First-principles data

compound	system	method	remark	result
α-cristobalite SiO<sub>2</sub>(101) with 4.9 single Si-OH groups per nm²	reaction O-H* + SiMe3Cl → O-SiMe2Cl* + CH4 (first ligand exchange), 1.63 nm² cell	RPBE//r2SCAN+rVV10	r2SCAN+rVV10 missed its lab check on barriers; a lower path may exist; other bonds change too	activation energy with respect to the adsorbed reactant 2.05 eV; transition-state energy relative to the separated reactants 2.18 eV; reverse reaction barrier relative to the adsorbed product state 3.22 eV; maximum uphill energy along the full pathway through desorption, from any state to any later one 2.18 eV
Si(110):H (1 H per top Si)	etch step (*Si)(*SiH)2SiF + HF(g) → (*SiH)2SiF2 + *SiH (HF breaking the Si-Si back bond), 1.25 nm² cell	HSE06-D3(BJ)//r2SCAN+rVV10	r2SCAN+rVV10 missed its lab check on barriers	reaction barrier measured from the adsorbed initial state 1.87 eV; transition-state energy relative to the separated reactants 1.60 eV; activation energy of the reverse reaction 2.38 eV